Calculated properties

Sr3Ca5Mn8O24 (space group #26) by r²SCAN -> density 5.09 g/cc, energy relative to the most stable decomposition products 24 meV atom⁻¹, cohesion energy 5.35 eV atom⁻¹